DFT results

| Compound | Functional | Remark | Pressure [GPa] |
|---|---|---|---|
| amorphous carbon-hydrogen (56 at.% C and 44 at.% H, 1.779 g/cm3) | r2SCAN+rVV10 | a learned potential made the glass | 7.6 |
| amorphous C-Si (46 at.% Si, balance C, 2.598 g/cm3) | r2SCAN+rVV10 | a learned potential made the glass; the glass is under strong stress | -11.5 |